DFT results

rev-vdW-DF2 predicts that CCHCHCC/Ru(101̄1) has a closest C(ads)–Ru(surf) contact of 2.01 Å, a longest C-C bond length in the adsorbate of 1.43 Å and an adsorbate C–H bond length of 1.09 Å.